First-principles data

* Cr (space group #229): DFT-r2SCAN ρ 6.65 g/cc, crystal binding energy relative to isolated atoms 3.49 eV per atom, DOS at E<sub>F</sub> 0.103 per eV per atom; vs observed: density 7.19 g/cm³ (wrought metal), cohesive energy 4.12 eV per atom (sublimation energy)
* BaCaAs (space group I4/mmm): r2SCAN+rVV10 ρ 4.36 g/cc, decomposition energy (negative if stable) 2 meV per atom, crystal binding energy relative to isolated atoms 3.68 eV per atom, DOS at E<sub>F</sub> 0.23 per eV per atom